Task: estimate the B3LYP-D4/C-PCM result for the second intermediate in the aqueous cleavage of the Ge-Si bond of Ge(SiH3)(OH)2-SiH3 (a cluster model of SiGe) by F⁻ (2 further explicit waters, etchant at 1 mol/L, associative path; at this point: with the bond broken and a new group on the center).
Answer: distance between the central Ge and the leaving Si 4.091 Å, length of the new Ge-F bond 1.805 Å and angle between the newly formed bond and the leaving-group bond 104 deg